Formula; Space group; Method; p-type PF_max [μW/(cm K²)]
2H-SnS₂; #164; a model fitted to full electron-phonon transport (PBEsol, on bands fitted to HSE06's); 7.6